First-principles data

clean W(110) surface, reaction [C6H6N]* + HfCl4 → Cl* + [C6H6N]HfCl3* at a full inhibitor layer of aniline (bound by aniline → C6H6N* + ½ H2; 2.7 per nm²), surface cell area 1.48 nm² by optB88-vdW//r2SCAN+rVV10 (remark: not checked against measurements; from a constrained structure, not a true saddle) -> apparent barrier (transition state vs. separated reactants) -0.62 eV
distorted bare cubic TaN(100) surface, reaction butanal → C4H7O* + H* (by C-H scission, on the surface's metal atoms), surface cell area 1.54 nm² by RPBE//r2SCAN+rVV10 (remark: r2SCAN+rVV10 missed its lab check on barriers; a lower path may exist; a structure isn't fully relaxed; its electronic state is in doubt; the ideal slab's distortion is peculiar to this cell) -> apparent barrier (transition state vs. separated reactants) -0.10 eV
amorphous Al2O3 with 7.2 OH per nm², reaction O-H* + MoO2(acac)2 → O-MoO2(acac)* + Hacac (MoO2(acac)2 = bis(acetylacetonato)dioxomolybdenum) at a full inhibitor layer of acetylacetone (enol) (bound by Hacac + OH* → C5H7O2* + H2O; 3.6 per nm²), less one molecule per cell,, 1.11 nm² cell by HSE06-D3(BJ)//r2SCAN+rVV10 (remark: not checked against measurements; one patch of a glass that a learned potential made; the inhibitors move aside, over an unknown barrier; the slab has a lower form; the top may be a constrained point on the way into the layer) -> apparent barrier (transition state vs. separated reactants) 0.11 eV
bare Mo(110), reaction MoO2Cl2 → MoO2Cl2* (between the inhibitors) at a full inhibitor layer of hexanethiol (bound by HexSH → C6H13S* + ½ H2; 5.9 per nm²), less one molecule per cell,, 1.54 nm² cell by rev-vdW-DF2//r2SCAN+rVV10 (remark: not checked against measurements; the inhibitors move aside, over an unknown barrier; the reference layer relaxed to a lower form; the top may be a constrained point on the way into the layer) -> apparent barrier (transition state vs. separated reactants) 0.00 eV
bare Ru(0001), reaction [C4H9S]* + CoCp2 → C5H5* + [C4H9S]Co(C5H5) (CoCp2 = bis(cyclopentadienyl)cobalt) at a full inhibitor layer of butanethiol (bound by BuSH → C4H9S* + ½ H2; 5.7 per nm²), less one molecule per cell,, 1.57 nm² cell by rev-vdW-DF2//r2SCAN+rVV10 (remark: not checked against measurements; from a constrained structure, not a true saddle; the true top may be higher) -> apparent barrier (transition state vs. separated reactants) 1.52 eV, transition-state energy relative to the adsorbed state 1.98 eV
(0001) surface of wurtzite CoO bearing 5.7 bridging OH groups per square nanometre, representing cobalt native oxide, reaction [C4H9S]* + Ru(tmm)(CO)3 → [C4H9S]Ru(tmm)(CO)2* + CO (Ru(tmm)(CO)3 = tricarbonyl(trimethylenemethane)ruthenium) at a full inhibitor layer of butanethiol (bound by BuSH + OH* → C4H9S* + H2O; 5.7 per nm²), surface cell area 1.40 nm² by HSE06-D3(BJ)//r2SCAN+rVV10 (remark: not checked against measurements; from a constrained structure, not a true saddle) -> apparent barrier (transition state vs. separated reactants) 6.14 eV, transition-state energy relative to the adsorbed state 6.48 eV
bare Cu(111), reaction HfCp(NMe2)3 → Hf(C5H5)(NMe2)2* + NMe2* (HfCp(NMe2)3 = (cyclopentadienyl)tris(dimethylamido)hafnium) at a full inhibitor layer of thiophene (bound by thiophene → C4H3S* + ½ H2; 4.7 per nm²), less one molecule per cell,, 1.48 nm² cell by r2SCAN+rVV10 (remark: not checked against measurements; a surface atom is drawn up, over an unknown barrier; an unconfirmed saddle; the inhibitors move aside, over an unknown barrier) -> apparent barrier (transition state vs. separated reactants) 1.36 eV, transition-state energy relative to the adsorbed state 2.21 eV, change in transition-state energy due to the inhibitor (inhibited − uninhibited, most favorable site on each) 2.14 eV
O-terminated TiN(111) with 1 ML O on the sites of the next N layer and H on 1/3 of the O atoms, reaction O-H* + Ru(tmm)(CO)3 → O-Ru(CO)3(tmm·H)* (Ru(tmm)(CO)3 = tricarbonyl(trimethylenemethane)ruthenium) at a full inhibitor layer of 3-hexyne (bound by hexyne + H* → C6H11*; 3.1 per nm²), less one molecule per cell,, surface cell area 1.62 nm² by rev-vdW-DF2//r2SCAN+rVV10 (remark: not checked against measurements; from a constrained structure, not a true saddle) -> apparent barrier (transition state vs. separated reactants) 2.91 eV, transition-state energy relative to the adsorbed state 3.31 eV, change in transition-state energy due to the inhibitor (inhibited − uninhibited, most favorable site on each) 1.98 eV
Si₀.₅Ge₀.₅(100) with OH on each dimer's Si and H on its Ge, on alternate sides of the row, reaction O-H* + Ru(EtCp)2 → O-Ru(EtCp)* + EtCpH (Ru(EtCp)2 = bis(ethylcyclopentadienyl)ruthenium) at a full inhibitor layer of (dimethylamino)trimethylsilane (bound by SiMe3(NMe2) + H* → SiC3H9* + C2H7N; 3.3 per nm²), less one molecule per cell,, surface cell area 1.22 nm² by optB88-vdW//r2SCAN+rVV10 (remark: not checked against measurements; one random arrangement of the alloy) -> apparent barrier (transition state vs. separated reactants) 0.97 eV, transition-state energy relative to the adsorbed state 2.20 eV, change in transition-state energy due to the inhibitor (inhibited − uninhibited, most favorable site on each) 0.24 eV, ΔE, separated reactants → adsorbed products 0.82 eV, ΔE_rxn (separated reactants → separated products) 1.58 eV
α-cristobalite SiO₂(101) with 4.9 Q³ silanols per nm², reaction O-H* + Ru(tmm)(CO)3 → O-Ru(CO)3(tmm·H)* (Ru(tmm)(CO)3 = tricarbonyl(trimethylenemethane)ruthenium) at a full inhibitor layer of (dimethylamino)trimethylsilane (bound by SiMe3(NMe2) + H* → SiC3H9* + C2H7N; 2.5 per nm²), less one molecule per cell,, surface cell area 1.63 nm² by r2SCAN+rVV10 (remark: not checked against measurements) -> apparent barrier (transition state vs. separated reactants) 0.43 eV, transition-state energy relative to the adsorbed state 1.18 eV, change in transition-state energy due to the inhibitor (inhibited − uninhibited, most favorable site on each) -0.08 eV, ΔE, separated reactants → adsorbed products -0.68 eV
amorphous TiO₂ surface bearing 4.1 OH groups per nm², reaction Ru(acac)2(CO)2 → RuC12H14O6* (in which its C bonds to the surface's O; Ru(acac)2(CO)2 = bis(acetylacetonato)dicarbonylruthenium), surface cell area 1.46 nm² by optB88-vdW//r2SCAN+rVV10 (remark: r2SCAN+rVV10 missed its lab check on barriers; one patch of a glass that a learned potential made) -> apparent barrier (transition state vs. separated reactants) -0.34 eV
clean Pt(111) surface, reaction [C2H3O2]* + Ru(tmm)(CO)3 → [C2H3O2]Ru(tmm)(CO)2* + CO (Ru(tmm)(CO)3 = tricarbonyl(trimethylenemethane)ruthenium) at a full inhibitor layer of acetic acid (bound by AcOH → C2H3O2* + ½ H2; 7.2 per nm²), surface cell area 1.67 nm² by optB88-vdW//r2SCAN+rVV10 (remark: not checked against measurements; an unconfirmed saddle) -> apparent barrier (transition state vs. separated reactants) 1.47 eV, transition-state energy relative to the adsorbed state 1.91 eV
hydroxylated wurtzite ZnO(0001) (5.6 bridging OH/nm²), reaction O-H* + MoF6 → O-MoF5* + HF (with that O pulled off the surface in the product's settled form), surface cell area 1.08 nm² by HSE06-D3(BJ)//r2SCAN+rVV10 (remark: r2SCAN+rVV10 missed its lab check on barriers; the polar slab has an unscreened field; the saddle may be that of another motion) -> apparent barrier (transition state vs. separated reactants) -2.40 eV, largest on-path barrier, referenced to a local minimum along the path 1.33 eV
amorphous HfO₂ surface bearing 6.7 OH groups per nm², reaction HfCl4 → HfCl4* (between the inhibitors) at a full inhibitor layer of pinacolborane (bound by HBpin + H* → BC6H12O2* + H2; 3.3 per nm²), less one molecule per cell,, surface cell area 1.19 nm² by r2SCAN+rVV10 (remark: not checked against measurements; one patch of a glass that a learned potential made; the top may be a constrained point on the way into the layer) -> apparent barrier (transition state vs. separated reactants) -0.58 eV, transition-state energy relative to the adsorbed state 0.00 eV
adsorbate-free (111) surface of CoSi₂ whose outermost trilayer is Si-Co-Si, reaction MoCl5 → MoCl4* + Cl* at a full inhibitor layer of (dimethylamino)trimethylsilane (bound by SiMe3(NMe2) → SiC5H14N* + H*; 2.7 per nm²), less one molecule per cell,, surface cell area 1.10 nm² by r2SCAN+rVV10 (remark: not checked against measurements; from a constrained structure, not a true saddle) -> apparent barrier (transition state vs. separated reactants) -2.85 eV, change in transition-state energy due to the inhibitor (inhibited − uninhibited, most favorable site on each) 0.40 eV
bare NiSi(010) surface, indexed in Pnma with b as the shortest axis, reaction MoO2Cl2 → MoO2Cl* + Cl*, surface cell area 1.13 nm² by RPBE//r2SCAN+rVV10 (remark: r2SCAN+rVV10 missed its lab check on barriers; a higher saddle may lie on the way; its electronic state is in doubt; the path was followed in a higher electronic state; the saddle may be that of another motion; the slab has a lower form) -> apparent barrier (transition state vs. separated reactants) -0.50 eV
model native oxide of W: a-WO₃, 4.1 OH nm⁻², reaction O-[C5H13O2Si]* + MoO2Cl2 → O-MoOCl2(O[C5H13O2Si])* at a full inhibitor layer of trimethoxy(propyl)silane (bound by Si(nPr)(OMe)3 + H* → SiC5H13O2* + CH4O; 2.0 per nm²), less one molecule per cell,, surface cell area 1.46 nm² by HSE06-D3(BJ)//r2SCAN+rVV10 (remark: not checked against measurements; from a constrained structure, not a true saddle; one patch of a glass that a learned potential made) -> apparent barrier (transition state vs. separated reactants) 0.92 eV, transition-state energy relative to the adsorbed state 1.81 eV
clean Ir(111) surface, reaction [C4H9S]* + MoO2Cl2 → Cl* + [C4H9S]MoO2Cl at a full inhibitor layer of butanethiol (bound by BuSH → C4H9S* + ½ H2; 5.7 per nm²), less one molecule per cell,, surface cell area 1.59 nm² by optB88-vdW//r2SCAN+rVV10 (remark: not checked against measurements; from a constrained structure, not a true saddle; the products lie above the transition state; the top may be a constrained point on the way into the layer) -> apparent barrier (transition state vs. separated reactants) -0.65 eV
disordered RuO2 layer on Ru(0001), with 3.8 OH per nm² (a model of ruthenium's native oxide), reaction O-H* + Hf(NMe2)4 → O-Hf(NMe2)3* + HNMe2 (Hf(NMe2)4 = tetrakis(dimethylamido)hafnium) at a full inhibitor layer of butanethiol (bound by BuSH + OH* → C4H9S* + H2O; 3.8 per nm²), less one molecule per cell,, 1.57 nm² cell by rev-vdW-DF2//r2SCAN+rVV10 (remark: not checked against measurements; an unconfirmed saddle; its electronic state is in doubt; one patch of a glass that a learned potential made; the reference layer relaxed to a lower form) -> apparent barrier (transition state vs. separated reactants) 0.24 eV, change in transition-state energy due to the inhibitor (inhibited − uninhibited, most favorable site on each) 3.04 eV
Si(100)-(2×1), with one NH2 and one H on each dimer, and every NH2 on the same side of the row, reaction N-H* + MoO2Cl2 → N-MoOCl2(OH)* at a full inhibitor layer of butanethiol (bound by BuSH + NH2* → C4H9S* + NH3; 3.4 per nm²), less one molecule per cell,, 1.18 nm² cell by HSE06-D3(BJ)//r2SCAN+rVV10 (remark: not checked against measurements) -> apparent barrier (transition state vs. separated reactants) 0.57 eV, transition-state energy relative to the adsorbed state 1.90 eV, change in transition-state energy due to the inhibitor (inhibited − uninhibited, most favorable site on each) 1.33 eV, ΔE, separated reactants → adsorbed products -0.63 eV
clean Co(0001) surface, reaction [C6H5N]H* + CoCp(CO)2 → [C6H5N]Co(CO)2* + CpH (CoCp(CO)2 = dicarbonyl(cyclopentadienyl)cobalt) at a full inhibitor layer of aniline (bound by aniline → C6H6N* + ½ H2; 2.0 per nm²), surface cell area 1.47 nm² by optB88-vdW//r2SCAN+rVV10 (remark: not checked against measurements) -> apparent barrier (transition state vs. separated reactants) 0.64 eV, transition-state energy relative to the adsorbed state 1.58 eV, ΔE, separated reactants → adsorbed products 0.16 eV, ΔE_rxn (separated reactants → separated products) -0.51 eV
hydroxylated ZrO₂(-111) in the monoclinic phase, with 4.5 bridging OH/nm², reaction O-H* + Zr(NMe2)4 → O-Zr(NMe2)3* + HNMe2 (Zr(NMe2)4 = tetrakis(dimethylamido)zirconium) at a full inhibitor layer of acetylacetone (enol) (bound by Hacac + OH* → C5H7O2* + H2O; 3.0 per nm²), surface cell area 1.33 nm² by optB88-vdW//r2SCAN+rVV10 (remark: not checked against measurements; the inhibitors move aside, over an unknown barrier) -> apparent barrier (transition state vs. separated reactants) 1.83 eV, transition-state energy relative to the adsorbed state 2.67 eV, change in transition-state energy due to the inhibitor (inhibited − uninhibited, most favorable site on each) 4.17 eV, ΔE, separated reactants → adsorbed products 1.81 eV, ΔE_rxn (separated reactants → separated products) 0.88 eV
OH-terminated hexagonal La₂O₃(0001) at a coverage of 10.0 OH nm⁻², reaction Ru(tmm)(CO)3 → RuC7H6O3* (in which the surface's O-H bond parts; Ru(tmm)(CO)3 = tricarbonyl(trimethylenemethane)ruthenium) at a full inhibitor layer of butanethiol (bound by BuSH + OH* → C4H9S* + H2O; 5.8 per nm²), surface cell area 1.20 nm² by ωB97M-V//r2SCAN+rVV10 (remark: not checked against measurements; from a constrained structure, not a true saddle; the slab has a lower form; the surface has many forms, and lower ones may exist) -> apparent barrier (transition state vs. separated reactants) 5.32 eV, transition-state energy relative to the adsorbed state 5.74 eV, change in transition-state energy due to the inhibitor (inhibited − uninhibited, most favorable site on each) 5.33 eV